Within G0W0@ωB97X-D3(BJ)//ωB97X-D3(BJ), gaseous RuO2 (name: ruthenium dioxide) (remark: not checked against measurements) is found to have a binding energy of the occupied level numbered 7 from the HOMO, degenerate sets counted once of 29.4 eV. Within G0W0@ωB97X-D3(BJ)//ωB97X-D3(BJ), gaseous MnCp(CO)(N2) (name: carbonyl(cyclopentadienyl)(dinitrogen)manganese) (remark: not checked against measurements; a ground state's spin is unsure) is found to have a binding energy of the occupied level numbered 7 from the HOMO, degenerate sets counted once of 9.2 eV, a binding energy of the occupied level numbered 8 from the HOMO, degenerate sets counted once of 9.2 eV, a binding energy of the occupied level numbered 9 from the HOMO, degenerate sets counted once of 9.8 eV, a binding energy of the occupied level numbered 10 from the HOMO, degenerate sets counted once of 13.1 eV, a binding energy of the occupied level numbered 11 from the HOMO, degenerate sets counted once of 13.3 eV and a binding energy of the occupied level numbered 12 from the HOMO, degenerate sets counted once of 13.9 eV. Within G0W0@ωB97X-D3(BJ)//ωB97X-D3(BJ), gaseous CuH(acac) (name: (acetylacetonato)hydridocopper) (remark: not checked against measurements) is found to have a binding energy of the occupied level numbered 7 from the HOMO, degenerate sets counted once of 11.3 eV, a binding energy of the occupied level numbered 8 from the HOMO, degenerate sets counted once of 11.5 eV, a binding energy of the occupied level numbered 9 from the HOMO, degenerate sets counted once of 11.8 eV, a binding energy of the occupied level numbered 10 from the HOMO, degenerate sets counted once of 11.9 eV, a binding energy of the occupied level numbered 11 from the HOMO, degenerate sets counted once of 12.3 eV and a binding energy of the occupied level numbered 12 from the HOMO, degenerate sets counted once of 12.4 eV. Within G0W0@ωB97X-D3(BJ)//ωB97X-D3(BJ), gaseous GeF2Br2 (name: dibromodifluorogermane) is found to have a binding energy of the occupied level numbered 7 from the HOMO, degenerate sets counted once of 16.4 eV, a binding energy of the occupied level numbered 8 from the HOMO, degenerate sets counted once of 17.0 eV and a binding energy of the occupied level numbered 9 from the HOMO, degenerate sets counted once of 19.6 eV. gaseous GeOI (name: iodooxogermanium) was studied in G0W0@ωB97X-D3(BJ)//ωB97X-D3(BJ) (remark: not checked against measurements), where its binding energy of the occupied level numbered 7 from the HOMO, degenerate sets counted once equals 12.0 eV, its binding energy of the occupied level numbered 8 from the HOMO, degenerate sets counted once equals 13.0 eV, its binding energy of the occupied level numbered 9 from the HOMO, degenerate sets counted once equals 15.7 eV, its binding energy of the occupied level numbered 10 from the HOMO, degenerate sets counted once equals 16.4 eV, its binding energy of the occupied level numbered 11 from the HOMO, degenerate sets counted once equals 21.9 eV and its binding energy of the occupied level numbered 12 from the HOMO, degenerate sets counted once equals 27.8 eV. gaseous Si(allyl)Cl3 (name: (allyl)trichlorosilane) was studied in G0W0@ωB97X-D3(BJ)//ωB97X-D3(BJ), where its binding energy of the occupied level numbered 7 from the HOMO, degenerate sets counted once equals 14.4 eV, its binding energy of the occupied level numbered 8 from the HOMO, degenerate sets counted once equals 14.5 eV, its binding energy of the occupied level numbered 9 from the HOMO, degenerate sets counted once equals 14.9 eV, its binding energy of the occupied level numbered 10 from the HOMO, degenerate sets counted once equals 15.5 eV, its binding energy of the occupied level numbered 11 from the HOMO, degenerate sets counted once equals 16.6 eV and its binding energy of the occupied level numbered 12 from the HOMO, degenerate sets counted once equals 17.6 eV. gaseous SiCl2(py) (name: dichloro(pyridine)silicon) was studied in G0W0@ωB97X-D3(BJ)//ωB97X-D3(BJ), where its binding energy of the occupied level numbered 7 from the HOMO, degenerate sets counted once equals 12.7 eV, its binding energy of the occupied level numbered 8 from the HOMO, degenerate sets counted once equals 12.9 eV, its binding energy of the occupied level numbered 9 from the HOMO, degenerate sets counted once equals 14.3 eV, its binding energy of the occupied level numbered 10 from the HOMO, degenerate sets counted once equals 14.9 eV, its binding energy of the occupied level numbered 11 from the HOMO, degenerate sets counted once equals 15.2 eV and its binding energy of the occupied level numbered 12 from the HOMO, degenerate sets counted once equals 16.2 eV. gaseous GeH3(tBu) (name: (tert-butyl)germane) was studied in G0W0@ωB97X-D3(BJ)//ωB97X-D3(BJ), where its binding energy of the occupied level numbered 7 from the HOMO, degenerate sets counted once equals 15.3 eV, its binding energy of the occupied level numbered 8 from the HOMO, degenerate sets counted once equals 17.4 eV and its binding energy of the occupied level numbered 9 from the HOMO, degenerate sets counted once equals 19.1 eV. gaseous PhCN (name: benzonitrile) was studied in G0W0@ωB97X-D3(BJ)//ωB97X-D3(BJ), where its binding energy of the occupied level numbered 7 from the HOMO, degenerate sets counted once equals 13.6 eV, its binding energy of the occupied level numbered 8 from the HOMO, degenerate sets counted once equals 13.9 eV, its binding energy of the occupied level numbered 9 from the HOMO, degenerate sets counted once equals 15.3 eV, its binding energy of the occupied level numbered 10 from the HOMO, degenerate sets counted once equals 15.7 eV, its binding energy of the occupied level numbered 11 from the HOMO, degenerate sets counted once equals 16.1 eV and its binding energy of the occupied level numbered 12 from the HOMO, degenerate sets counted once equals 17.1 eV. Within G0W0@ωB97X-D3(BJ)//ωB97X-D3(BJ), gaseous SbS (name: antimony monosulfide) (remark: not checked against measurements) is found to have a binding energy of the occupied level numbered 7 from the HOMO, degenerate sets counted once of 16.5 eV and a binding energy of the occupied level numbered 8 from the HOMO, degenerate sets counted once of 21.6 eV. Within G0W0@ωB97X-D3(BJ)//ωB97X-D3(BJ), gaseous Bi(OMe)2 (name: dimethoxobismuth) (remark: not checked against measurements) is found to have a binding energy of the occupied level numbered 7 from the HOMO, degenerate sets counted once of 13.2 eV, a binding energy of the occupied level numbered 8 from the HOMO, degenerate sets counted once of 13.5 eV, a binding energy of the occupied level numbered 9 from the HOMO, degenerate sets counted once of 14.6 eV, a binding energy of the occupied level numbered 10 from the HOMO, degenerate sets counted once of 14.8 eV, a binding energy of the occupied level numbered 11 from the HOMO, degenerate sets counted once of 15.4 eV and a binding energy of the occupied level numbered 12 from the HOMO, degenerate sets counted once of 15.5 eV. Within G0W0@ωB97X-D3(BJ)//ωB97X-D3(BJ), gaseous AlH(NiPr2) (name: (diisopropylamido)hydridoaluminium) (remark: not checked against measurements) is found to have a binding energy of the occupied level numbered 7 from the HOMO, degenerate sets counted once of 12.0 eV, a binding energy of the occupied level numbered 8 from the HOMO, degenerate sets counted once of 12.1 eV, a binding energy of the occupied level numbered 9 from the HOMO, degenerate sets counted once of 12.3 eV, a binding energy of the occupied level numbered 10 from the HOMO, degenerate sets counted once of 12.7 eV, a binding energy of the occupied level numbered 11 from the HOMO, degenerate sets counted once of 13.7 eV and a binding energy of the occupied level numbered 12 from the HOMO, degenerate sets counted once of 13.8 eV.